Calculations on the (112) surface of Pt6AlSn [P4/mmm] with RPBE yield a CO adsorption energy (RPBE) of -1.54 eV. With RPBE, we obtain for Ni₃Y₃Si(010) surface [Cmcm] a CO adsorption energy (RPBE) of -1.66 eV. Calculations on the (001) surface of ZrPd3 [Pm-3m] with RPBE yield a CO adsorption energy (RPBE) of -1.12 eV. With RPBE, we obtain for Pd₉Zr₂Tm(113) surface [P4/mmm] a CO adsorption energy (RPBE) of -1.50 eV.